First-principles data

amorphous Si24As15Sb10Se51 | r2SCAN with HSE06's shift (remark: a learned potential made the glass) | refractive index at 1550 nm: 2.615
amorphous In43Sn32Al25 oxide | r2SCAN+rVV10 (remark: a learned potential made the glass) | density: 6.037 g/cm³ | Young's modulus: 124 GPa | mean coordination of the cations: 5.47 | mean bond length: 2.053 Å | formation energy: -2.11 eV/atom
glassy In2O3–SnO2 (80.2 mol% In2O3, 19.8 mol% SnO2) | r2SCAN with HSE06's shift (remark: a learned potential made the glass) | refractive index at 633 nm: 2.144
glassy Hf0.79Si0.21O1.8N0.14 | r2SCAN meta-GGA (remark: a learned potential made the glass) | static dielectric constant: 16.0
glassy (Nb2O5)0.099(Al2O3)0.064(TeO2)0.837 | r2SCAN meta-GGA (remark: a learned potential made the glass) | static dielectric constant: 20.0
glassy (SnO2)0.528(Ga2O3)0.227(ZnO)0.245 | r2SCAN+rVV10 (remark: a learned potential made the glass) | density: 6.077 g/cm³ | Young's modulus: 125 GPa | mean coordination of the cations: 5.16 | mean bond length: 2.001 Å | formation energy: -1.82 eV/atom
glassy SnO2–SiO2 (72 mol% SnO2, 28 mol% SiO2) | r2SCAN+rVV10 (remark: a learned potential made the glass) | density: 5.171 g/cm³ | Young's modulus: 93.8 GPa | mean coordination of the cations: 5.20 | mean bond length: 1.966 Å | formation energy: -2.02 eV/atom
glassy (ZnO)0.845(In2O3)0.07(MgO)0.086 | r2SCAN+rVV10 (remark: a learned potential made the glass) | density: 5.593 g/cm³ | Young's modulus: 98.3 GPa | mean coordination of the cations: 4.29 | mean bond length: 2.012 Å | formation energy: -1.67 eV/atom
glassy Ge30As35Se35 (at.%) | r2SCAN meta-GGA (remark: a learned potential made the glass) | static dielectric constant: 15.3
melt-quenched amorphous Co84Ta16 (at.%) | r2SCAN meta-GGA (remark: a learned potential made the glass) | density: 10.89 g/cm³ | mean coordination: 12.5 | mean bond length: 2.575 Å | formation energy: 0.0650 eV/atom
glassy (HfO2)0.684(Y2O3)0.191(Lu2O3)0.066(Al2O3)0.059 | r2SCAN meta-GGA (remark: a learned potential made the glass) | static dielectric constant: 18.2
glassy Sb52Te33S15 (at.%) | r2SCAN with HSE06's shift (remark: a learned potential made the glass) | refractive index at 1550 nm: 4.932
glassy (In2O3)0.274(SnO2)0.357(HfO2)0.191(ZnO)0.178 | r2SCAN with HSE06's shift (remark: a learned potential made the glass) | refractive index at 633 nm: 2.068
glassy (In2O3)0.224(ZnO)0.449(Ga2O3)0.136(SiO2)0.19 | r2SCAN+rVV10 (remark: a learned potential made the glass) | density: 5.496 g/cm³ | Young's modulus: 99.1 GPa | mean coordination of the cations: 4.71 | mean bond length: 1.991 Å | formation energy: -1.97 eV/atom
glassy Sn13Se87 (at.%) | r2SCAN meta-GGA (remark: a learned potential made the glass) | static dielectric constant: 9.38
amorphous Si39Te61 | r2SCAN with HSE06's shift (remark: a learned potential made the glass) | refractive index at 1550 nm: 3.020
glassy B42C28N30 (at.%, density 3.429 g/cm³) | r2SCAN+rVV10 (remark: a learned potential made the glass) | Young's modulus: 739 GPa | mean coordination: 4.07 | mean bond length: 1.548 Å | formation energy: -0.172 eV/atom | pressure: 38 GPa
glassy (SiO2)0.969(La2O3)0.031 | a learned potential | density: 2.437 g/cm³ | number density: 65.87 atoms/nm³ | mean coordination of the cations: 4.109
amorphous hafnium zirconium aluminum yttrium oxynitride (Zr/(Hf+Zr+Al+Y) = 0.16, Al/(Hf+Zr+Al+Y) = 0.11, Y/(Hf+Zr+Al+Y) = 0.1, N/(N+O) = 0.47) | r2SCAN meta-GGA (remark: a learned potential made the glass) | static dielectric constant: 22.9
glassy Al2O3–Y2O3 (80 mol% Al2O3, 20 mol% Y2O3) | r2SCAN meta-GGA (remark: a learned potential made the glass) | static dielectric constant: 9.72
amorphous In61Ge25Zr14 oxide | r2SCAN+rVV10 (remark: a learned potential made the glass) | density: 6.084 g/cm³ | Young's modulus: 100 GPa | mean coordination of the cations: 5.48 | mean bond length: 2.083 Å | formation energy: -2.06 eV/atom
amorphous Ga39Zn35In26 oxide | r2SCAN with HSE06's shift (remark: a learned potential made the glass) | refractive index at 633 nm: 2.015
glassy Ge18Si20Te62 (at.%) | r2SCAN with HSE06's shift (remark: a learned potential made the glass) | refractive index at 1550 nm: 3.496
amorphous Si46N34C20 at 2.993 g/cm³ | r2SCAN with HSE06's shift (remark: a learned potential made the glass; this method failed a lab check: refractive index) | refractive index at 633 nm: 2.399
glassy As26S74 (at.%) | r2SCAN+rVV10 (remark: a learned potential made the glass) | density: 2.709 g/cm³ | Young's modulus: 13.1 GPa | mean coordination: 2.26 | mean bond length: 2.216 Å | formation energy: -0.00166 eV/atom
amorphous Si64Al30Ti6 oxynitride with 7% N | r2SCAN meta-GGA (remark: a learned potential made the glass) | formation energy: -2.804 eV/atom
glassy (HfO2)0.496(La2O3)0.195(Al2O3)0.18(Y2O3)0.128 | r2SCAN+rVV10 (remark: a learned potential made the glass) | density: 6.582 g/cm³ | Young's modulus: 118 GPa | mean coordination of the cations: 6.06 | mean bond length: 2.213 Å | formation energy: -3.66 eV/atom
glassy (Al2O3)0.484(SiO2)0.413(Ta2O5)0.103 | r2SCAN with HSE06's shift (remark: a learned potential made the glass) | theoretical Tauc gap: 5.26 eV | refractive index at 633 nm: 1.688
glassy ZrO2-HfO2 (molar ratio 94:6) | r2SCAN+rVV10 (remark: a learned potential made the glass) | density: 5.757 g/cm³ | Young's modulus: 138 GPa | mean coordination of the cations: 6.57 | mean bond length: 2.132 Å | formation energy: -3.66 eV/atom
glassy (SiO2)0.742(Y2O3)0.182(Ta2O5)0.075 | a learned potential | density: 3.786 g/cm³ | number density: 70.20 atoms/nm³ | mean coordination of the cations: 4.888
glassy (SiO2)0.83(P2O5)0.099(Al2O3)0.07 | r2SCAN meta-GGA (remark: a learned potential made the glass) | static dielectric constant: 4.13
glassy Zr0.8Mg0.12Sr0.08O1.38N0.28 | r2SCAN with HSE06's shift (remark: a learned potential made the glass) | theoretical Tauc gap: 3.96 eV | refractive index at 633 nm: 2.224